Calculated properties

Calculations on orthorhombic Al1 In3 P2 Sb2 (space group Cmm2) with DFT-HSE06 yield a calculated bandgap of 0.8 eV.